Calculated properties

Formula  Symmetry  Method  Result
Ba6Au2Zn  #69  r2SCAN+rVV10  Re(ε) at 633 nm -5.2; optical dielectric constant (imaginary part, 633 nm) 8.1
Cs2AgAmBr6  Fm-3m  r2SCAN+rVV10  size of the spin moment per americium atom with spin-orbit interaction included 5.66 μB
CsCmS4  #125  r2SCAN+rVV10  conduction-band effective mass parallel to the ab plane 0.52 m_e; electron effective mass me* along the c direction 4.3 m_e
VNi15In4  #123  DFT-r2SCAN  per-atom electron population of the occupied In(5p) states 2.5; In 5p-band center vs. EF (occupied states) -4.08 eV
Ba4RuRe2O12  #166  DFT-HSE06  calculated E_gap 1.11 eV
Pt6Cu5Sn  #71  DFT-r2SCAN  absorptive part ε2 of the interband dielectric function averaged from 800 to 2500 nm 26
CsIn2Sn2Br7  #44  r2SCAN+rVV10  normalized first moment of the occupied Sn 5s projected density of states about the VBM -5.93 eV; per-atom electron population of the occupied Sn(5p) states 1.6; per-atom electron population of the occupied Br(4p) states 5.4; normalized first moment of the occupied Br 4p projected density of states about the VBM -3.00 eV
Ti2MoB2  #127  DFT-r2SCAN  resistivity × MFP, worst axis 13.3 ×10⁻¹⁶ Ω m²